{"formula": "CdSnPAs", "sg": "I212121, orthorhombic", "case": "Si-for-As substitution, substituted fraction x = 1/10", "xc": "r²SCAN+D3(BJ)", "remark": "doubtful", "energy of substitution [eV]": 1.61}
{"formula": "ScRh2Si", "sg": "I4/mmm, tetragonal", "case": "(100)-oriented surface, slab thickness = 6.2 Å", "xc": "PET-OMAD-S (machine-learned potential)", "E_surf [J/m²]": 1.58}
{"formula": "MnAgZn", "sg": "P4/nmm, tetragonal", "case": "(110)-oriented surface, slab thickness = 3.9 Å", "xc": "DFT (PBEsol)", "DOS near EF (about ±0.2 eV) [states/eV per atom]": 0.879}
{"formula": "CuGa3AsPTe2", "sg": "I212121", "xc": "rVV10", "remark": "doubtful: it includes the strain energy of another functional's geometry", "CuGa3As2Te2–CuGa3P2Te2 mixing energy (P-4m2 endmembers as reference) [meV atom⁻¹]": -0.364}
{"formula": "W2TiMoTe8", "sg": "Pmm2", "case": "Bi substituting for Ti, 1 in 4", "xc": "r²SCAN+rVV10", "DOS near EF (about ±0.4 eV) [states/eV per atom]": 0.366}
{"formula": "MgLaNi2P2", "sg": "P-3m1, trigonal", "case": "(11-20)-oriented surface, slab thickness = 7.9 Å", "xc": "hybrid DFT (HSE06)", "remark": "doubtful: it includes the strain energy of another functional's geometry", "E_surf [J/m²]": 1.13}
{"formula": "La2GaN3", "sg": "C2/c", "case": "Ge substituting for Ga, 1 in 4", "xc": "hybrid DFT (HSE06)", "theoretical largest eigenvalue gap in the neighborhood of the Fermi level [eV]": 2.016, "theoretical HOMO-LUMO energy gap ΔEHL [eV]": 0.000}
{"formula": "Ti3Mo2Ni", "sg": "P4/mmm, tetragonal", "xc": "hybrid DFT (HSE06)", "DOS near EF (about ±0.4 eV) [states/eV per atom]": 0.856}
{"formula": "Y2NiZn7", "sg": "P-4m2, tetragonal", "case": "neutral interstitial Zn, 30-atom cell, μi = μi(pure element)", "xc": "DFT (PBEsol)", "defect formation energy [eV]": 0.46}
{"formula": "Sr2Mg4SnGe3", "sg": "C222", "case": "Ba substituting for Sr, 1 in 6", "xc": "v2-sregTM", "remark": "doubtful", "DOS near EF (about ±0.4 eV) [states/eV per atom]": 0.197}
{"formula": "TiGeO4", "sg": "Pmc21, orthorhombic", "case": "neutral O vacancy (next to 2 Ge and 1 Ti), 24-atom cell, μi = μi(pure element)", "xc": "DFT (PBEsol)", "defect formation energy [eV]": 3.46}
{"formula": "NdP", "sg": "Fm-3m, cubic", "case": "(001)-oriented surface, slab thickness = 5.8 Å", "xc": "HSEsol", "highest spin moment of any atom [μ_B]": 2.865}
{"formula": "Ag14GaSn", "sg": "Amm2", "case": "neutral Ag vacancy (site 1 of 7), 32-atom cell", "xc": "DFT (r2SCAN)", "DOS near EF (about ±0.4 eV) [states/eV per atom]": 0.289}
{"formula": "BaAuZn2Si", "sg": "I4mm, tetragonal", "case": "(100)-oriented surface, slab thickness = 6.6 Å", "xc": "DFT (PBEsol)", "DOS near EF (about ±0.2 eV) [states/eV per atom]": 0.533}
{"formula": "Mg2Cd2S3Te", "sg": "R3m", "case": "Bi substituting for Te, 1 in 4", "xc": "r²SCAN+D3(BJ)", "remark": "doubtful: it includes the strain energy of another functional's geometry", "energy of substitution [eV]": 2.56}
{"formula": "MgCuAs", "sg": "P63mc, hexagonal", "case": "(10-10)-oriented surface, slab thickness = 14.2 Å", "xc": "DFT (r2SCAN)", "⟨dNN⟩ [angstrom]": 2.497, "distance between the top and bottom atomic planes of the slab [angstrom]": 13.17, "minimum distance between any two atoms [angstrom]": 2.326}
{"formula": "Ti3Mn8Al", "sg": "P3m1, trigonal", "case": "neutral Mn vacancy (site 1 of 4), cell size N_atoms = 36", "xc": "DFT (LDA)", "DOS near EF (about ±0.4 eV) [states/eV per atom]": 1.181, "spin polarization near the Fermi level [%]": 1.13, "total spin magnetic moment of the cell [μ_B]": 2.283, "highest spin moment of any atom [μ_B]": 1.036}
{"formula": "Ag4TeO4S", "sg": "P213, cubic", "case": "Fe-for-Ag substitution (6-fold site), substituted fraction x = 1/16", "xc": "DFT (r2SCAN)", "remark": "doubtful: the moment doesn't fit the electron count, so bands are partly filled on this k-mesh", "total spin magnetic moment of the cell [μ_B]": 3.25, "highest spin moment of any atom [μ_B]": 3.087}
{"formula": "Hf2CN4", "sg": "P-3m1, trigonal", "case": "(11-20)-oriented surface, slab thickness = 5.3 Å", "xc": "HISS+SOC", "IP [eV]": 5.83}
{"formula": "TiFe2Rh", "sg": "F-43m, cubic", "case": "(110)-oriented surface, slab thickness = 8.3 Å", "xc": "DFT (r2SCAN)", "remark": "doubtful: it includes the strain energy of another functional's geometry", "E_surf [J/m²]": 2.30}
{"formula": "CaAlAsO", "sg": "P63mc, hexagonal", "case": "(11-20)-oriented surface, slab thickness = 7.8 Å", "xc": "hybrid DFT (HSE06)", "⟨dNN⟩ [angstrom]": 2.008, "distance between the top and bottom atomic planes of the slab [angstrom]": 6.447, "minimum distance between any two atoms [angstrom]": 1.695}
{"formula": "Cd4Zn3Se2Te5", "sg": "R3m, rhombohedral", "case": "neutral Cd vacancy (next to 1 Se and 3 Te), 42-atom cell, μi = μi(pure element)", "xc": "PET-OMat-S+D3(BJ) (machine-learned potential)", "defect formation energy [eV]": 1.73}
{"formula": "Ca5AuZn4", "sg": "P4/mmm, tetragonal", "case": "(110)-oriented surface, slab thickness = 5.1 Å", "xc": "DFT (r2SCAN)", "E_surf [J/m²]": 0.65}
{"formula": "NaTaO3", "sg": "Cmcm, orthorhombic", "case": "neutral O vacancy (site 3 of 3), cell size N_atoms = 40", "xc": "WC", "remark": "doubtful: the moment doesn't fit the electron count, so bands are partly filled on this k-mesh", "total spin magnetic moment of the cell [μ_B]": 1.291, "highest spin moment of any atom [μ_B]": 0.295}
{"formula": "cubic Hf3N4", "xc": "TPSSh", "theoretical largest eigenvalue gap in the neighborhood of the Fermi level [eV]": 1.663, "theoretical HOMO-LUMO energy gap ΔEHL [eV]": 1.663, "measured": "band gap = 1.8 eV (cubic Th3P4 type, nearly direct; spectroscopy combined with theory, soft X-ray spectroscopy)"}
{"formula": "Sn2InSbTe5", "sg": "Cmc21", "case": "sheet, 1 layer", "xc": "vdW-DF-C09", "harmonic mean of the directional hole effective masses [mₑ]": 0.630}
{"formula": "MAX-phase Ti2GaC", "case": "(10-10)-oriented surface, slab thickness = 5.3 Å", "xc": "DFT (LDA)", "remark": "doubtful: it includes the strain energy of another functional's geometry", "E_surf [J/m²]": 2.84}
{"formula": "stannite Cu2ZnGeS4", "sg": "I-42m, tetragonal", "case": "Si-for-Cu substitution, substituted fraction x = 1/10", "xc": "PET-OMat-S (machine-learned potential)", "energy of substitution [eV]": 2.32}
{"formula": "Co2Cu5", "sg": "I4/mmm, tetragonal", "case": "(101)-oriented surface, slab thickness = 10.0 Å", "xc": "DFT (r2SCAN)", "E_surf [J/m²]": 2.04}
{"formula": "ε-Au3In", "xc": "HSE03", "theoretical band-gap energy [eV]": 0.00}
{"formula": "ZnN6", "sg": "C2", "case": "C substituting for N (site 6 of 8), 8.33% C", "xc": "LAK", "total spin magnetic moment of the cell [μ_B]": 1, "highest spin moment of any atom [μ_B]": 0.493}
{"formula": "Hf5Zr2C7", "sg": "I4/mmm, tetragonal", "xc": "DFT (PBEsol)", "enthalpy of formation [eV/atom]": -0.98}